1. Si: silicon with 2 B added and 4 Si removed, in charge state −1, structure 8e7aa4: PBEsol energy from the start -0.04 eV